We ran PBEsol+D3(BJ) on MgSbSe2I [C2/m, monoclinic] (remark: doubtful) and found that its mh* (harmonic average over directions) is 0.701 m0.
We ran HSE06+D3 on PtS2Cl2 [C2/m, monoclinic] and found that its computed minimum direct band gap is 1.407 eV.
When KLaS2 [P63/mmc, hexagonal] is calculated with r2SCAN+D3(BJ)-ATM (remark: without LO-TO splitting), the highest phonon wavenumber at q = 0 (without LO–TO splitting) is 277 cm^-1.
When Ti2V3Ni [R-3m, rhombohedral] is calculated with HSE06, the computed energy band gap is 0.00 eV.